Computed values

HfSi2/AlP(001); r2SCAN with HSE06 band edges (remark: this method failed a lab check: a barrier's change between two contacts on one III–V crystal; this method failed a lab check: a barrier's change between two nitrides or other such compounds on Si or Ge); n-SBH 0.58 eV; p-SBH 1.67 eV
HfH2/β-Ga2O3(010); r2SCAN with HSE06 band edges (remark: this method failed its lab check); n-SBH 0.09 eV; p-SBH 4.10 eV
NiSi(001)/Si(001) interface with interstitial O, 1.12 x 10^14 cm^-2; r²SCAN (remark: another sort of site lies lower; an idealized interface; this method failed its lab check); barrier height for electrons (ΦB,n) 0.68 eV; p-type Schottky barrier height 0.10 eV
Lu5Si3/InAs(110); r2SCAN with HSE06 band edges (remark: this method failed its lab check); n-SBH -0.58 eV; p-SBH 0.83 eV
1L WS2 on an Ir(110) electrode; r2SCAN+rVV10 with HSE06 band edges (remark: this method failed a lab check: a barrier's change between two contacts, against spectra); n-SBH 0.984 eV; p-SBH 1.082 eV
Gd on InAlAs2(001); r2SCAN with HSE06 band edges (remark: this method failed a lab check: a barrier's change between two contacts on one III–V crystal; this method failed a lab check: a barrier's change between two nitrides or other such compounds on Si or Ge; 4f levels left out); n-SBH 0.46 eV; p-SBH 0.90 eV
Cu3Se2/3C-SiC(110); r2SCAN with HSE06 band edges (remark: this method failed its lab check); n-SBH -0.14 eV; p-SBH 2.36 eV
LiCl(001) with an AgMg(110) overlayer; r2SCAN+rVV10 with HSE06 band edges; n-SBH 3.33 eV
Ni3Si/Si(110), with interfacial Er; r2SCAN with HSE06 band edges (remark: this method failed its lab check; 4f levels left out); n-SBH 0.32 eV; p-SBH 0.80 eV
Pnnm NiSb2(110) on Pbam PbZrO3(100); r2SCAN+rVV10 with HSE06 band edges (remark: this method failed a lab check: a barrier's change between two metals on one substrate); n-SBH 2.10 eV; p-SBH 1.43 eV
YIr on SiGe(001); r2SCAN with HSE06 band edges (remark: this method failed its lab check); n-SBH 0.30 eV; p-SBH 0.73 eV
NaLuS2(10-14) contacted by PrCd(100); r2SCAN+rVV10 with HSE06 band edges (remark: this method failed a lab check: a barrier's change between two metals on one substrate; 4f levels left out); n-SBH 0.28 eV; p-SBH 2.97 eV
ZrW2 on CdSe(0001); r2SCAN with HSE06 band edges (remark: this method failed its lab check); n-SBH -0.58 eV; p-SBH 2.00 eV
RbIO3(11-20) contacted by SrGa4(112); r2SCAN+rVV10 with HSE06 band edges (remark: this method failed a lab check: a barrier's change between two metals on one substrate); n-SBH 0.62 eV; p-SBH 2.97 eV
Mo8P5/AlN(10-10); r2SCAN with HSE06 band edges (remark: this method failed its lab check); n-SBH 2.38 eV; p-SBH 3.23 eV
hexagonal CdS(11-20) contacted by V3Sb(100); r2SCAN+rVV10 with HSE06 band edges (remark: this method failed a lab check: a barrier's change between two metals on one substrate); n-SBH 0.36 eV; p-SBH 1.83 eV